DFT results

Within GGA-PBEsol, the point defect Mg_Cu in L12 AuCu3 [Pm-3m, No. 221] (8.33% Mg) is found to have a density of states N(E) averaged over approximately EF ± 0.4 eV of 0.286 states/eV per atom.
Within HSE06+D3, a two-dimensional (2D) nanosheet of HfZrSSe3 [Cm, No. 8] (3 layers) (remark: doubtful) is found to have an ionisation energy of 6.29 eV.